rev-vdW-DF2 run on ε-tellurium tetraiodide finished: volume = 41.7 Å³/atom
hybrid DFT (HSE06) run on cadmium sulfide (#156) finished: computed band gap = 2.13 eV; vs lab value: CdS (wurtzite, P63mc): band gap = 2.42 eV (at Γ)